First-principles data

With r²SCAN, we obtain for Ta on Al's site at the superlattice intrinsic stacking fault on (111) in Al3Sc (Pm-3m) (with a shift of 1/3[-1-12]) a distance from Ta to its nearest atom (on the site nearest the fault plane) of 2.785 Å, a Bader charge of Ta (far from the fault) of -0.73 e, a distance from Ta to its nearest atom (far from the fault) of 2.821 Å and a relaxation volume (far from the fault) of 6.6 Å³.

Calculations on RuCp2 adsorbed on fluorinated rutile SnO2(110), with 4.7 terminal F and 4.7 bridging F per nm² (coverage 0.78 per nm², intact) with r2SCAN+rVV10 (remark: the gap nearly closes, so it's sensitive to the cell and method) yield a net Bader charge on the adsorbate of 0.83 e, a vacuum level shift on adsorption of -3.32 eV and a magnitude of the adsorbate's Hirshfeld spin moment of 0.85 μB.

Calculations on Al-site Au (Au(Al)) in AlN (charge state -2, free-carrier scattering neglected, defect concentration 1 × 10²⁰ cm⁻³, directionally averaged) with r2SCAN + T-matrix and Boltzmann transport (remark: this method missed its lab check on dopants that give free carriers; may not be converged in the phonon mesh; rough, as an atom is too loosely held to be harmonic) yield a lattice thermal conductivity at 300 K (with only the defect's mass change) of 120 W/(m K).

Calculations on Ga4Ti2Zr (I4/mmm) (crystal structure from r2SCAN) with GGA-PBEsol yield a product ρλ of resistivity and mean free path (constant mean free path, along a) of 17.7 ×10⁻¹⁶ Ω m², a product ρλ of resistivity and mean free path (constant mean free path, along c) of 8.77 ×10⁻¹⁶ Ω m² and a product ρλ of resistivity and mean free path (constant mean free path, from the conductivity's mean over directions) of 13.2 ×10⁻¹⁶ Ω m².

Calculations on the aqueous cleavage of the Si-N bond of Si(NHSiH3)2F-NHSiH3 (a cluster model of silicon nitride) by water (helped by H2PO4⁻) (3 further explicit waters, etchant at 1 mol/L, an alternative to the lowest path found, associative path) with LC-ωPBE-D3(BJ)/SMD//B3LYP-D4 (remark: this method missed its lab check; ωB97M-V's Si-N barriers are far below those from measured etch rates) yield a Gibbs energy barrier at 25 °C (largest rise from the reactants or any minimum reached first) of 44.3 kJ/mol.

Calculations on the gas-phase dissociative electron attachment e⁻ + TiOBr2 → TiBr2⁻ + O with CCSD(T)//ωB97X-D3(BJ) (remark: not checked against measurements; some of this molecule's thresholds have a large triples correction; a ground state's spin is unsure) yield a thermochemical threshold energy at 0 K of 5.51 eV.

With optB86b-vdW on r2SCAN geometries, we obtain for Co on Ti's site in RuTi (Pm-3m) (remark: not checked against measurements) a solution energy (against bulk Co and bulk Ti) of 2.14 eV.

With ωB97X-D3(BJ), we obtain for gaseous ZnH(OtBu)⁻ (doublet, anion of: (tert-butoxo)hydridozinc) (remark: the ion is at best metastable) a Zn-H distance (center to ligand) of 1.640 Å, a Zn-O distance of 1.918 Å and a H-Zn-O angle of 123 degrees.